Computed values

conversion of adsorbed CH$_2$CHCHCH$_2$O and adsorbed oxygen into adsorbed CH$_2$CHCCH$_2$O and adsorbed OH on Ru(10$\bar{1}$1) | RPBE//rev-vdW-DF2 | barrier height from the separately adsorbed reactants: 1.24 eV
reaction Mo(EtCp)2* + O* → Mo(EtCp)* + cyclo[C(CH2CH3)(O)CHCHCHCH]* on Mo(110) | optB88-vdW//rev-vdW-DF2 (remark: the same calculation in rev-vdW-DF2 missed its lab check; the saddle is only one stage's, and another may be higher; a lower path, on which other bonds change too, may exist; DFT didn't follow the whole path) | barrier height from the separately adsorbed reactants: 2.83 eV